Calculated properties

r2SCAN meta-GGA gives Hf_Si in alpha-trisilicon tetranitride (on the 6c site with 4 N neighbours at a mean 1.74 Å) a Hf–N nearest-neighbour bond length for charge 0 of 1.98 Å, a Hf dopant offset from the lattice site at q = 0 of 0.14 Å, a Hf–N nearest-neighbour bond length for charge -1 of 1.98 Å, a Hf dopant offset from the lattice site at q = -1 of 0.29 Å, a Hf–N nearest-neighbour bond length for charge -2 of 2.03 Å and a Hf dopant offset from the lattice site at q = -2 of 0.25 Å.